{"compound": "dissociative electron attachment to gas-phase CuCl yielding Cl⁻ and Cu", "method": "CCSD(T)//ωB97X-D3(BJ)", "remark": "not checked against measurements", "thermochemical threshold energy at 0 K [eV]": 0.22}
{"compound": "amorphous In-Zn oxide (In:Zn = 2:1)", "system": "O atom (bonded to 3 In and 1 Zn; 3.45 Å from the defect) at interstitial H (charge -1; as a hydroxyl; nearest metals Zn at 2.5 Å, Zn at 2.6 Å, In at 2.6 Å, In at 2.6 Å and In at 2.8 Å)", "method": "LAK on r2SCAN geometries", "remark": "such values missed their lab check; a learned potential made the glass; it may ionize in a larger cell; metals trap two of the electrons, and in HSE06 such forms are almost never as stable as charge +1; includes a lasting rearrangement of the glass", "quadrupole coupling C_Q of ¹⁷O [MHz]": 2.33}
{"compound": "gas-phase oxidative addition Ir(acac)(CO) + N2H4 → Ir(acac)(NH2)2(CO)", "system": "acac: acetylacetonate", "method": "ωB97M-V//ωB97X-D3(BJ)", "remark": "this method missed its lab check on activation energies; spin-contaminated", "activation enthalpy at 298 K (from separated reactants, singlet path) [kJ/mol]": 11.8}
{"compound": "Sc-doped polar orthorhombic Hf0.5Zr0.5O2 (Pca2₁) with Sc on 18.8% of cation sites and charge-compensating vacancies on 4.69% of O sites", "system": "σ = 0, single SQS configuration, Hf13Zr13Sc6O61", "method": "r2SCAN+rVV10", "remark": "the polar phase is strongly distorted; a more distorted form of the stress-free polar phase is lower", "effective coordination number of O": 3.5, "mean bond length of O [Å]": 2.135}
{"compound": "amorphous SiO2 surface with 1.4 free OH/nm²", "system": "etch step (*O)3SiF + HF(g) → (*O)2SiF2 + *OH (HF breaking the Si-O back bond, with a neighbouring group of the surface as the proton's relay), attack on the 1.63 Å bond of the Si with pre-reaction bonds to F (1.58 Å) and O (1.63, 1.63, 1.65 Å), in a cell of 1.45 nm²", "method": "HSE06-D3(BJ)//r2SCAN+rVV10", "remark": "one patch of a glass that a learned potential made; one site of one small amorphous model; the surface is metastable, as it has a lower form", "calculated gap of the thin slab with its surface states (before the step) [eV]": 6.94, "highest occupied level of the slab (before the step, relative to vacuum) [eV]": -8.98, "lowest unoccupied level of the slab (before the step, relative to vacuum) [eV]": -2.03}
{"compound": "dissociative electron capture by gaseous OsBr3 to give OsBr2 + Br⁻", "method": "CCSD(T)//ωB97X-D3(BJ)", "remark": "not checked against measurements", "thermochemical threshold energy at 0 K [eV]": -0.77}
{"compound": "amorphous In-Ga-Zn oxide (In:Ga:Zn = 1:2:1)", "system": "O atom (bonded to 2 In and 2 Ga; 3.75 Å from the defect) at an O vacancy (charge +2; the missing O was bonded to 1 In, 1 Ga and 1 Zn; nearest metals Zn at 2.1 Å, Ga at 2.7 Å, In at 2.9 Å, Zn at 3.4 Å and Ga at 3.5 Å)", "method": "HSE06 on r2SCAN geometries", "remark": "such values missed their lab check; a learned potential made the glass; includes a lasting rearrangement of the glass", "quadrupole coupling C_Q of ¹⁷O [MHz]": 3.59}
{"compound": "a-HfO2-coated MoS2 monolayer", "system": "O atom (bonded to 3 Hf at 2.03 to 2.10 Å; 6.3 Å into the amorphous HfO2 from the interface) in a stack", "method": "PBEsol ΔSCF on HSE06+D3(BJ) geometries", "remark": "atoms' shifts narrowly missed their lab check; one small model of the interface", "core-level O 1s binding-energy shift (relative to the mean line inside the amorphous HfO2) [eV]": 0.00, "initial-state part of the O 1s shift (relative to the mean line inside the amorphous HfO2) [eV]": -0.05, "final-state (screening) part of the O 1s shift (relative to the mean line inside the amorphous HfO2) [eV]": 0.05}